First-principles data

formula & space group & method & remark & bulk elastic modulus [GPa] \\
\hline
Bi2 Br1 O4 Sc1 & P4/mmm, tetragonal & PET-MAD-S 1.6 (machine-learned potential) & - & 79 \\
Ge4 Lu1 Zr1 & Pm, monoclinic & PBEsol & doubtful: it relaxed to a cell whose proportions differ from the given one's by over 8% & 100 \\
Cu2VS4 & P-42m & optB88-vdW & - & 28 \\
As1 Ca1 Cl1 Hg1 & R$\bar{3}$m, rhombohedral & LDA & - & 61 \\
Ag1 Ba1 Sr1 Zn1 & F$\bar{4}$3m, cubic & HSE06 & - & 22 \\
Ag3SO4F & P-43m & PBEsol & - & 75 \\
Mo2 Ta1 Ti1 & Cmmm, orthorhombic & PBEsol & - & 214 \\
Ge1 La1 Na1 O4 & P4/nmm, tetragonal & PET-OMat-S (machine-learned potential) & - & 116 \\